First-principles data

Crystal & Symmetry & Method & Bulk elastic modulus [GPa] \\
\hline
Ge2Li2Mo9O24Y2 & R3m & r²SCAN+rVV10 & 90 \\
Cs4(CN)Br3 & Aem2 & r2SCAN & 15 \\